[PBE] MoCr3O8 (Cmmm): electronic density of states near the Fermi level (within about 0.4 eV) = 0.345 states/eV per atom, spin polarization near the Fermi level = 82.83 %, max. atomic spin moment ms = 2.092 Bohr magnetons
[SevenNet-l3i5 (machine-learned potential)] YGa2AlN4 (R3m): C11 = 281.5 GPa, C12 = 170.0 GPa, C13 = 108.9 GPa, C33 = 417.9 GPa, C44 = -2.81 GPa